Calculated properties

Within r2SCAN+rVV10 with HSE06 band edges, the tetragonal ZnF2(110)/cubic GaSb(110) interface is found to have a VBO (ZnF2 − GaSb) of -5.29 eV and a CBO (ZnF2 − GaSb) of 0.25 eV.

Within DFT-HSE06, the Pd(001)/GaN(0001) interface (remark: the cell has a built-in field; an idealized interface; the same calculation in r2SCAN failed its lab check on Si and Ge) is found to have a Schottky barrier height for electrons, φBn of 1.81 eV and a Schottky barrier height for holes of 1.38 eV.

the cubic GaP(111)B/cubic AlAs(111)A interface, coincidence cell 3 was studied in r2SCAN+rVV10 with HSE06 band edges (remark: not checked against measurements), where its VBO (GaP − AlAs) equals 0.05 eV and its CBO (GaP − AlAs) equals 0.28 eV.

a monoclinic PrCuS2(001)/cubic BAs(110) junction was studied in r2SCAN+rVV10, where its work of separation equals 0.96 J/m^2, its shortest film–substrate distance equals 1.90 Å and its interfacial dipole equals -0.15 eV.

Within r2SCAN with HSE06 band edges, a TaPt3 contact on c-BN(001) (remark: this method failed its lab check) is found to have a φBn of 3.56 eV and a φBp of 2.22 eV.

a Nb3Sn contact on AlN(000-1) was studied in DFT-r2SCAN, where its areal energy density of the interface equals 2.22 J/m^2.

tetragonal LaCuOSe(100) covered by bct In(101) was studied in r2SCAN+rVV10 with HSE06 band edges (remark: this method failed a lab check: a barrier's change between two metals on one substrate), where its φBn equals 1.50 eV and its φBp equals 1.13 eV.

the interface of KTaxNb1−xO3 (x = 0.5) with BiInO3 grown on KTaO3(001) was studied in a dielectric-dependent hybrid + SOC (remark: this method failed a lab check: barrier for electrons), where its CBO (BiInO3 − KTa0.5Nb0.5O3) equals 1.045 eV.

Within r2SCAN with HSE06 band edges, the crystalline Hf3WC4–ZrO2 interface, with 7 O/nm² at the interface (remark: a learned potential made the glass; doubtful) is found to have a φBp of 4.135 eV.

Within r2SCAN+rVV10, P63mc AlN(0001)B on P63mc ZnO(0001)A, fit 3 is found to have a work of separation of 4.74 J/m^2, a shortest cross-interface distance d_min of 1.81 Å and an interfacial dipole of 0.05 eV.

substitutional C on the Ge site at the TiGe2(010)/Ge(001) interface (1.24×10¹⁴ cm⁻²) was studied in DFT-r2SCAN (remark: another sort of site lies lower; the Fermi level reaches a band edge; an idealized interface; this method failed its lab check), where its ΔφBn, doped minus clean interface equals -0.03 eV.

a tetragonal MoSi2(001)/orthorhombic NdBO3(101) junction was studied in r2SCAN+rVV10 (remark: this method failed a lab check: work of separation), where its work of separation equals 0.88 J/m^2.